Calculated properties

When the interface between Nb3Pt and a-SiO2 is calculated with r2SCAN with HSE06 band edges (remark: a learned potential made the glass; doubtful), the φBp is 5.11 eV.